Simulation summary

DFT (PBE) run on WO3 (Cmcm, no. 63) (remark: doubtful) finished: hole eff. mass (directional harmonic avg.) = 1.649 m0
DFT (PBEsol) run on KTa3O8 (Pmmn, no. 59) (remark: doubtful) finished: hole eff. mass (directional harmonic avg.) = 6.419 m0